Computed values

Q: What does LC-ωPBE-D3(BJ)/SMD//B3LYP-D4 with no outer waters give for the aqueous conversion of [Sr(C5H7O2)(H2O)6]⁺ (dodecahedral, singlet, ligand bound by 2 carbonyl O) to [Sr(C5H7O2)(H2O)5]⁺ (pentagonal bipyramidal, singlet, ligand bound by 2 carbonyl O) (balanced by liquid water; ligand, in any protonation state: acetylacetonate) (remark: not checked against measurements)?
A: The standard Gibbs free energy change at 25 °C is 1.1 kJ mol⁻¹.

Task: estimate the ωB97M-V/SMD//B3LYP-D4 with no outer waters result for the aqueous conversion of [Ce(C2H5NO2)(OH)(H2O)5]³⁺ (distorted dodecahedral, singlet, ligand bound by 2 carboxyl O, protonated at amine N) to [Ce(C2H5NO2)(OH)(H2O)6]³⁺ (dodecahedral, singlet, ligand bound by 1 carboxyl O, protonated at amine N) (balanced by liquid water; ligand, in any protonation state: glycinate) (remark: not checked against measurements).
Answer: standard Gibbs free energy change at 25 °C 9.9 kJ mol⁻¹

Task: estimate the r2SCAN-D4/SMD//B3LYP-D4 with no outer waters result for the aqueous conversion of [Ni(C2O4)2(H2O)2]²⁻ (octahedral, triplet, ligand bound by 4 carboxyl O) to [Ni(C2O4)2(H2O)]²⁻ (square pyramidal, triplet, ligand bound by 4 carboxyl O) (balanced by liquid water; ligand, in any protonation state: oxalate) (remark: not checked against measurements).
Answer: standard Gibbs free energy change at 25 °C 19.8 kJ mol⁻¹

Task: estimate the r2SCAN-D4/SMD//B3LYP-D4 with no outer waters result for the aqueous conversion of [Cd(CH2N5)(H2O)5]⁺ (distorted octahedral, singlet, ligand bound by 1 ring N) to [Cd(CH2N5)(H2O)4]⁺ (square pyramidal, singlet, ligand bound by 1 ring N) (balanced by liquid water; ligand, in any protonation state: 5-aminotetrazolate) (remark: not checked against measurements).
Answer: standard Gibbs free energy change at 25 °C 10.5 kJ mol⁻¹